Simulation summary

According to DFT (r2SCAN), O substituting for P (next to 3 Al and 1 In) in InAl3P2As2 in Cm (1 in 8) has a total spin magnetic moment of the cell of 1 μB and a maximum spin magnetic moment on a single atom of 0.168 μB.

At the DD-RSH-CAM level, MgZn4Se4Te in Cm shows a calculated largest E_g near the Fermi energy of 2.675 eV and a calculated E_gap (HOMO-LUMO) of 2.675 eV.

According to DFT (PBEsol), the (112̄0) rhombohedral Zr₂Nb₂CN₃ surface in R3m, no. 160 (d_slab = 6.4 Å) has a WF of 3.29 eV.

According to HSE03, the (112̄0) rhombohedral InGa₂BAs₄ surface in R3m, no. 160 (d_slab = 7.8 Å) has a calculated lowest direct band-gap energy E_dir of 1.472 eV.